Computed values

crystal & case & theory & remark & transition-state energy (relative to the separated reactants) [eV] & activation barrier (from the adsorbed state) [eV] & shift of the transition-state energy by the inhibitor (inhibited less uninhibited surface, each at its best site) [eV] \\
\hline
amorphous Ta2O5 with 4.7 OH per nm² & reaction O-H* + MoO2Cl2 → O-MoO2Cl* + HCl at a full inhibitor layer of acetic acid (bound by AcOH + OH* → C2H3O2* + H2O; 3.9 per nm²), less one molecule per cell,, 1.27 nm² cell & r2SCAN+rVV10 & not checked against measurements; from a constrained structure, not a true saddle; one patch of a glass that a learned potential made; the slab has a lower form & -0.53 & 1.29 & 0.72 \\